Calculated properties

Q: What does ωB97M-V//ωB97X-D3(BJ) give for gaseous Cr(CO)5(CNMe) (name: pentacarbonyl(methyl isocyanide)chromium) (remark: not checked against measurements; far from the other functionals; the double hybrid and the other functionals disagree)?
A: The AIE is 6.92 eV.

Task: estimate the ωB97M-V//ωB97X-D3(BJ) result for gaseous CrO(OEt)2 (name: diethoxooxochromium) (remark: not checked against measurements).
Answer: AIE 8.33 eV

Q: What does ωB97M-V//ωB97X-D3(BJ) give for gaseous Mo(vtms)(CO)3 (name: tricarbonyl(vinyltrimethylsilane)molybdenum) (remark: not checked against measurements)?
A: The AIE is 6.86 eV.

Q: What does CCSD(T)//ωB97X-D3(BJ) give for gaseous NbCl4(NHMe) (name: tetrachloro(methylamido)niobium) (remark: not checked against measurements; the ion is at best metastable)?
A: The AIE is 8.91 eV.